{"compound": "corundum-type Ga₂O₃", "system": "substitutional C impurity at the Ga site, charge +1, C relaxed off the site", "method": "HSE06 (partly with r2SCAN force constants) + T-matrix", "remark": "not checked against measurements; the defect's scattering is probably a little low; a charged defect's resonance can depend on the cell's size", "lowest resonant phonon-scattering frequency (sharp or broad, from the scattering phase shifts) [THz]": 4.1}
{"compound": "bixbyite In2O3", "space_group": "Ia-3", "system": "La on In's site, C2-symmetric In site, charge +2", "method": "r2SCAN + T-matrix", "remark": "not checked against measurements; the defect's scattering is probably a little low; a charged defect's resonance can depend on the cell's size; rough, as an atom is too loosely held to be harmonic", "lowest resonant phonon-scattering frequency (sharp or broad, from the scattering phase shifts) [THz]": 1.3}
{"compound": "ZnInGaO4", "space_group": "R3m", "system": "Nb on Zn's site, ordered model, charge +3", "method": "r2SCAN + T-matrix", "remark": "not checked against measurements; the defect's scattering is probably a little low; a charged defect's resonance can depend on the cell's size; the real, disordered material conducts heat much less well", "lowest resonant phonon-scattering frequency (sharp or broad, from the scattering phase shifts) [THz]": 1.8}
{"compound": "wurtzite ZnO", "system": "substitutional Al impurity at the Zn site, charge +1", "method": "HSE06 (partly with r2SCAN force constants) + T-matrix", "remark": "not checked against measurements; the defect's scattering is probably a little low; a charged defect's resonance can depend on the cell's size", "lowest resonant phonon-scattering frequency (sharp or broad, from the scattering phase shifts) [THz]": 5.4}
{"compound": "3C-SiC", "system": "substitutional Te impurity at the C site, charge +2", "method": "HSE06 (partly with r2SCAN force constants) + T-matrix", "remark": "not checked against measurements; the defect's scattering is probably a little low; a charged defect's resonance can depend on the cell's size", "lowest resonant phonon-scattering frequency (sharp or broad, from the scattering phase shifts) [THz]": 4.1}
{"compound": "C", "space_group": "Fd-3m", "system": "Br on C's site, charge +1", "method": "r2SCAN + T-matrix", "remark": "not checked against measurements", "lowest resonant phonon-scattering frequency (sharp or broad, from the scattering phase shifts) [THz]": 7.6}
{"compound": "periclase (MgO)", "system": "F interstitial, charge -1", "method": "r2SCAN + T-matrix", "remark": "not checked against measurements; the defect's scattering is probably a little low; a charged defect's resonance can depend on the cell's size", "lowest resonant phonon-scattering frequency (sharp or broad, from the scattering phase shifts) [THz]": 2.5}
{"compound": "alpha-GaN", "system": "As interstitial, charge +3", "method": "r2SCAN + T-matrix", "remark": "not checked against measurements; the defect's scattering is probably a little low; a charged defect's resonance can depend on the cell's size", "lowest resonant phonon-scattering frequency (sharp or broad, from the scattering phase shifts) [THz]": 1.7}